Computed values

Within DFT-r2SCAN, FeGaAl (I4mm) is found to have a net magnetization of 0.00 μB/atom.
ScCu₃Ga₂ (P6₃/mmc) was studied in DFT-r2SCAN, where its net magnetization equals 0.00 μB/atom.
Within DFT-r2SCAN, Ba₂CrO₅ (C2/m) is found to have a net magnetization of 0.00 μB/atom.
BaMg2Bi2 (P-3m1) was studied in DFT-r2SCAN, where its net magnetization equals 0.00 μB/atom.
Within r²SCAN+rVV10, MgSc₂S₄ (Fd3̄m) is found to have a net magnetization of 0.00 μB/atom.
Nb2MoO6 (P2/c) was studied in r²SCAN+U (remark: the magnetic order is undecided), where its net magnetization equals 0.00 μB/atom.
Within r²SCAN+U, V₃(PO₄)₄ (P2₁/c) is found to have a net magnetization of 0.13 μB/atom.
Within r²SCANh, MgO is found to have a net magnetization of 0.00 μB/atom.